DFT results

When an O vacancy near the interface of Al2O3 on In-terminated InAs(001) (1.1 Å into the amorphous Al2O3 from interface 2, the lower cation-terminated (001) face of InAs against Al2O3, at a site bonded to 2 Al + 1 In) is calculated with HISS (remark: one site in one model; one charge is only metastable; not converged with the cell's size; the same calculation in HSE06 missed its lab check), the Fermi level position above the InAs VBM where the stable charge state changes between +1 and 0 is 0.61 eV.